Simulation summary

Within r2SCAN+rVV10, a neutral iron antisite on the manganese site (Fe_Mn) (next to 4 Fe and 8 Mn) in CrMn5Fe2 (No. 139) (32 atoms per supercell, pure elements as reference) (remark: doubtful: it includes the strain energy of another functional's geometry) is found to have a formation energy of -0.29 eV.
Within PBEsol, a neutral chromium-site vacancy (v_Cr) (next to 2 Cr and 6 V) in V3Cr5 (No. 229) (32-atom cell, Cr-rich growth conditions) is found to have a formation energy of 3.19 eV.
Within WC, a neutral aluminum antisite on the platinum site (Al_Pt) (5-fold site) in LaPt2AlSi (No. 129) (40 atoms per supercell, pure elements as reference) (remark: doubtful: it includes the strain energy of another functional's geometry) is found to have a formation energy of 1.71 eV.
Within OFR2, the neutral magnesium self-interstitial (Mg_i) in Mg2Rh2Zn (No. 127) (40 atoms per supercell, pure elements as reference) (remark: doubtful: it includes the strain energy of another functional's geometry) is found to have a formation energy of -0.29 eV.